DFT results

Ga3Ir4ScLa2 (space group P-4m2, no. 115)
functional: r²SCAN
density of states at the Fermi level: 0.55 per eV per atom